Calculated properties

Q: What does DFT-r2SCAN give for the 84 O atoms in a-Ga-Zn-O (cation ratio Ga:Zn = 1:2) (quenched structure 4, no defects) (remark: not checked against measurements; a learned potential made the glass)?
A: The initial-state σ(ΔEB) of O 1s across atoms is 0.30 eV, the most negative deviation of the initial-state oxygen 1s binding energy from its mean is -0.69 eV and the highest O 1s binding energy shift from the atoms' average in the initial-state approximation is 0.81 eV.